First-principles data

Q: What does transition-state theory on r2SCAN+rVV10 give for the reaction Hf(NMe2)4 → C8H23HfN4* + H* (by C-H scission; Hf(NMe2)4 = tetrakis(dimethylamido)hafnium) at a full inhibitor layer of pyridine (bound by pyridine → C5H4N* + ½ H2; 4.7 per nm²), less one molecule per cell, on bare W(110) (1.48 nm² cell, gas at 10 Pa) (remark: not checked against measurements; the inhibitors move aside, over an unknown barrier; with estimated vibrations)?
A: The Arrhenius parameter Ea for the rate constant from the adsorbed state at 250 °C is 1.11 eV, the log10 of the prefactor of the reaction from the adsorbed state in s⁻¹ at 250 °C is 8.5, the log10 of the first-order rate constant for reaction of the adsorbed species, in s⁻¹, at 250 °C is -2.1, the lg(k_rev/s⁻¹), T = 250 °C is 9.9 and the base-10 logarithm of the reactive sticking coefficient, 250 °C is -11.2.

Task: estimate the transition-state theory on HSE06-D3(BJ)//r2SCAN+rVV10 result for the reaction [C4H9S]* + MoO2Cl2 → Cl* + [C4H9S]MoO2Cl at a full inhibitor layer of butanethiol (bound by BuSH → C4H9S* + H*; 0.7 per nm²) on dried amorphous SiO2, with strained, exposed Si and 1.4 free OH per nm² (1.45 nm² cell, gas at 10 Pa) (remark: not checked against measurements; one patch of a glass that a learned potential made; the slab has a lower form; with estimated vibrations).
Answer: Arrhenius parameter Ea for the rate constant from the adsorbed state at 400 °C 1.00 eV, log10 of the first-order rate constant for reaction of the adsorbed species, in s⁻¹, at 400 °C 4.3, lg(k_rev/s⁻¹), T = 400 °C 5.5, common logarithm of k_des in s⁻¹ for the volatile product at 400 °C 12.6 and base-10 logarithm of the reactive sticking coefficient, 400 °C -7.2

Task: estimate the transition-state theory on rev-vdW-DF2//r2SCAN+rVV10 result for the reaction Hf(NMe2)4 → C8H23HfN4* + H* (by C-H scission, on the surface's metal atoms; Hf(NMe2)4 = tetrakis(dimethylamido)hafnium) at a full inhibitor layer of butanethiol (bound by BuSH → C4H9S* + ½ H2; 5.6 per nm²) on TiN (100), bare (1.78 nm² cell, gas at 10 Pa) (remark: not checked against measurements; from a constrained structure, not a true saddle; its electronic state is in doubt; the inhibitors move aside, over an unknown barrier; the reference layer relaxed to a lower form; with estimated vibrations).
Answer: Arrhenius parameter Ea for the rate constant from the adsorbed state at 250 °C 5.61 eV and log10 of the first-order rate constant for reaction of the adsorbed species, in s⁻¹, at 250 °C -46.3

Task: estimate the transition-state theory on rev-vdW-DF2//r2SCAN+rVV10 result for the reaction N-H* + HfCl4 → N-HfCl3* + HCl at a full inhibitor layer of acetic acid (bound by AcOH + NH2* → C2H3O2* + NH3; 4.3 per nm²) on amorphous Si3N4 with 4.3 NH2 and 4.3 NH per nm² (1.16 nm² cell, gas at 10 Pa) (remark: not checked against measurements; its edge-sharing tetrahedra may be unusually reactive; one patch of a glass that a learned potential made; the slab has a lower form; with estimated vibrations).
Answer: Arrhenius parameter Ea for the rate constant from the adsorbed state at 250 °C 2.07 eV, log10 of the first-order rate constant for reaction of the adsorbed species, in s⁻¹, at 250 °C -6.9 and base-10 logarithm of the reactive sticking coefficient, 250 °C -10.3

Q: What does transition-state theory on HSE06-D3(BJ)//r2SCAN+rVV10 give for the reaction [C2H5O]* + MoF6 → F* + [C2H5O]MoF5 at a full inhibitor layer of ethanol (bound by EtOH + OH* → C2H5O* + H2O; 5.4 per nm²), less one molecule per cell, on a-Al2O3 (7.2 OH/nm²) (1.11 nm² cell, gas at 10 Pa) (remark: not checked against measurements; from a constrained structure, not a true saddle; one patch of a glass that a learned potential made; the slab has a lower form; with estimated vibrations)?
A: The Arrhenius parameter Ea for the rate constant from the adsorbed state at 400 °C is 0.39 eV, the log10 of the first-order rate constant for reaction of the adsorbed species, in s⁻¹, at 400 °C is 10.3, the lg(k_rev/s⁻¹), T = 400 °C is 2.0 and the base-10 logarithm of the reactive sticking coefficient, 400 °C is -4.2.

Task: estimate the transition-state theory on r2SCAN+rVV10 result for the reaction Ru(EtCp)2 → C14H17Ru* + H* (by C-H scission; Ru(EtCp)2 = bis(ethylcyclopentadienyl)ruthenium) at a full inhibitor layer of butylamine (bound by BuNH2 → C4H10N* + ½ H2; 2.5 per nm²), less one molecule per cell, on bare Ru(0001) (1.57 nm² cell, gas at 10 Pa) (remark: not checked against measurements; a higher saddle may lie on the way; an unconfirmed saddle; the inhibitors move aside, over an unknown barrier; with estimated vibrations).
Answer: Arrhenius parameter Ea for the rate constant from the adsorbed state at 250 °C 0.23 eV, log10 of the prefactor of the reaction from the adsorbed state in s⁻¹ at 250 °C 13.1, log10 of the first-order rate constant for reaction of the adsorbed species, in s⁻¹, at 250 °C 10.9, lg(k_rev/s⁻¹), T = 250 °C -0.8 and base-10 logarithm of the reactive sticking coefficient, 250 °C 0.0

Q: What does transition-state theory on rev-vdW-DF2//r2SCAN+rVV10 give for the reaction Hf(NMe2)4 → C8H23HfN4* + H* (by C-H scission; Hf(NMe2)4 = tetrakis(dimethylamido)hafnium) at a full inhibitor layer of trichloro(propyl)silane (bound by Si(nPr)Cl3 → SiC3H7Cl2* + Cl*; 2.0 per nm²) on bare (111) face of copper (1.48 nm² cell, gas at 10 Pa) (remark: not checked against measurements; an unconfirmed saddle; the inhibitors move aside, over an unknown barrier; with estimated vibrations)?
A: The Arrhenius parameter Ea for the rate constant from the adsorbed state at 250 °C is 0.38 eV, the log10 of the first-order rate constant for reaction of the adsorbed species, in s⁻¹, at 250 °C is 6.2, the lg(k_rev/s⁻¹), T = 250 °C is 8.7 and the base-10 logarithm of the reactive sticking coefficient, 250 °C is -7.8.

Task: estimate the transition-state theory on optB88-vdW//r2SCAN+rVV10 result for the reaction MoO2Cl2 → MoOCl2* + O* at a full inhibitor layer of acetylacetone (enol) (bound by Hacac → C5H7O2* + ½ H2; 3.3 per nm²) on bare Mo(110) (1.54 nm² cell, gas at 10 Pa) (remark: not checked against measurements; from a constrained structure, not a true saddle; the adsorbed precursor is ionized, so this holds only at about one per cell; the inhibitors move aside, over an unknown barrier; the top may be a constrained point on the way into the layer; with estimated vibrations).
Answer: Arrhenius parameter Ea for the rate constant from the adsorbed state at 400 °C 0.82 eV, log10 of the first-order rate constant for reaction of the adsorbed species, in s⁻¹, at 400 °C 5.7 and log10 of forward reaction events per site per second at 400 °C, disregarding the reverse reaction -1.4

Q: What does transition-state theory on optB88-vdW//r2SCAN+rVV10 give for the reaction [C4H10O3P]H* + Hf(MeCp)2Me(OMe) → [C4H10O3P]Hf(MeCp)2(OMe)* + CH4 (Hf(MeCp)2Me(OMe) = methoxo(methyl)bis(methylcyclopentadienyl)hafnium) at a full inhibitor layer of butylphosphonic acid (bound by BuPO3H2 + OH* → PC4H10O3* + H2O; 3.3 per nm²) on a-HfO2 (6.7 OH/nm²) (1.19 nm² cell, gas at 10 Pa) (remark: not checked against measurements; one patch of a glass that a learned potential made; with estimated vibrations)?
A: The Arrhenius parameter Ea for the rate constant from the adsorbed state at 250 °C is 0.93 eV, the log10 of the first-order rate constant for reaction of the adsorbed species, in s⁻¹, at 250 °C is 3.4 and the base-10 logarithm of the reactive sticking coefficient, 250 °C is -5.1.